* CrSCl (space group P3m1), at 4 GPa: rev-vdW-DF2+SOC maximum atom-resolved spin moment 2.882 μB, maximum magnitude of the site-projected orbital moment 0.016 μB
* C2ClNO (space group P-1): vdW-DF-C09 (remark: doubtful) directionally averaged hole effective mass (harmonic mean) 4.211 m0
* C28H16N2 (space group C2/c): HSE06+D3 calculated band-gap energy 2.2 eV
* Cr2FeTe4 (space group C2/m): HSE06 maximum atom-resolved spin moment 3.337 μB
* CrLiRb2I6 (space group P-3m1): PBEsol (remark: doubtful) conduction-band effective mass 0.95 m0
* AlPtV (space group P63/mmc), opposite spins on successive (10-10) layers: r2SCAN (remark: doubtful) total magnetic moment per atom 0.0 μB per atom
* Ru4WTi5 (space group P4/mmm), constrained to the V5WRu4 lattice: LDA density of electronic states g(E) within roughly 0.2 eV on either side of the Fermi level 0.510 states/eV per atom
* CO2 (space group P6222): r2SCAN conduction-band effective mass 1.23 m0